Computed values

r²SCAN run on amorphous InGaZnO4 (cooled at 270 K/ps), O atom (bonded to 2 In and 1 Zn; 2.58 Å from the defect) at interstitial H (charge -1; as H on metal; nearest metals Zn at 1.6 Å, Zn at 1.8 Å, In at 2.7 Å, Zn at 3.2 Å and Zn at 3.6 Å) (remark: such values missed their lab check; a learned potential made the glass; the structure isn't a minimum in HSE06; usually not the lowest form at this charge) finished: electric quadrupole coupling constant C_Q of the O-17 nucleus = 5.63 MHz, asymmetry parameter of the nuclear quadrupole interaction = 0.71